crystal, space group, system, method, result
ScIn2Al3N6, P31m, -, DFT (PBEsol), average volume per atom 12.7 Å³/atom
Nb2CO2, -, "nanosheet, +1% biaxial strain in its plane", DFT (r2SCAN), D(E) averaged from about 0.2 eV below to about 0.2 eV above EF 0.188 states/eV per atom; strain energy per atom 3.926 meV atom⁻¹; average in-plane stress (tensile positive) 3.809 N/m